Formula & Space group & System & Method & Remark & Result \\
\hline
CsAuHgTe$_2$ & Cmme & - & r2SCAN meta-GGA & - & calculated density 6.862 g/cm3; mean distance to the closest neighbouring atom 2.935 Å; unit-cell edge length a 7.201 Å; unit-cell edge length b 14.71 Å; cell parameter along the c axis 7.182 Å; first-shell ⟨d⟩ at the Te site 2.579 Å \\
LiF$_2$H & R$\bar{3}$m & +1.5% isotropic strain within the (11$\bar{2}$0) plane & rSCAN & - & calculated band-gap energy 9.0 eV \\
ordered Ga$_{0.75}$Al$_{0.25}$Se$_{0.625}$S$_{0.375}$ & P3m1 & at 2 gigapascals & PET-MAD-S 1.6+D3(BJ) (machine-learned potential) & - & average volume per atom 22 Å3/atom \\
Re3Ir & Pm-3m & -2% biaxial strain in the (001) plane & HSE06 hybrid DFT & - & calculated band-gap energy 0.0 eV \\
TiZrPtS$_6$ & P3m1 & at 1 gigapascals & r²SCAN+D3(BJ) & - & unit-cell edge length a 3.532 Å; cell parameter along the c axis 16.37 Å; calculated density 4.943 g/cm3; mean distance to the closest neighbouring atom 2.452 Å; minimum first-shell distance around Ti 2.444 Å; longest Ti bond length in the first coordination shell 2.446 Å \\
TaTiNbW$_4$Cr & R$\bar{3}$m & ordered, space group R$\bar{3}$m, 0% unlike pairs & DFT-LDA & - & density of states N(E) averaged over approximately E$_F$ ± 0.4 eV 0.835 states/eV per atom \\
Hf2MnIr2NiAl2 & P-4m2 & on the lattice of Ti2MnIr2NiAl2 & DFT (PBEsol) & - & density of states N(E) averaged over approximately E$_F$ ± 0.2 eV 0.463 states/eV per atom; Hill shear modulus 108.7 GPa; VRH Young's modulus 291.9 GPa; stiffness matrix element C11 472.8 GPa; stiffness matrix element C12 195.7 GPa; stiffness matrix element C13 261.4 GPa \\
LiZrPdTl & P-43m & - & r²SCAN+rVV10 & - & density of states N(E) averaged over approximately E$_F$ ± 0.4 eV 0.308 states/eV per atom \\
La$_3$Co$_2$Zn$_2$ & C2/m & - & MVS & - & density of states N(E) averaged over approximately E$_F$ ± 0.2 eV 0.758 states/eV per atom \\
Sc$_4$Ag$_2$AuAl & R$\bar{3}$m & - & r2SCAN meta-GGA & - & density of states N(E) averaged over approximately E$_F$ ± 0.2 eV 0.706 states/eV per atom; Hill shear modulus 36.64 GPa; VRH Young's modulus 97.21 GPa; stiffness matrix element C11 154.2 GPa; stiffness matrix element C12 72.15 GPa; stiffness matrix element C13 54.07 GPa \\
Cs2SnF2I4 & I4/mmm & - & r2SCAN meta-GGA & - & average volume per atom 41 Å3/atom \\
Cr$_4$Mo$_3$ & C2/m & - & DFT (PBEsol) & - & R(589 nm) 63.53 %; index of refraction at 589 nm 3.803; index of refraction at 193 nm 0.838 \\
Rb$_2$NaFeBr$_6$ & Immm & 120° magnetic spiral & DFT (PBEsol) & - & maximum site-projected spin moment 3.755 μ_B; relative energy ΔE (FM start = 0) -24.51 meV per Fe atom \\
Li2MnSiSe4 & I-4 & - & r2SCAN meta-GGA & - & heat of formation -1.0 eV/atom \\
UPt$_2$Sn & P6$_3$/mmc & +1.6% isotropic strain within the (0001) plane & r2SCAN meta-GGA & doubtful: the cell isn't fully relaxed & density of states N(E) averaged over approximately E$_F$ ± 0.2 eV 1.153 states/eV per atom; spin polarisation of the electronic states near the Fermi level 34.59 %; maximum site-projected spin moment 1.933 μ_B; E(ε) − E(0) 5.310 meV per atom; mean in-plane stress (negative in compression) 2.449 GPa \\
YPd$_5$Se & P4/mmm & uniaxial strain ε = +1.5% along [001] & r2SCAN meta-GGA & - & unit-cell edge length a 4.099 Å; cell parameter along the c axis 7.248 Å; calculated density 9.543 g/cm3; mean distance to the closest neighbouring atom 2.668 Å; minimum first-shell distance around Pd 2.575 Å; longest Pd bond length in the first coordination shell 2.909 Å \\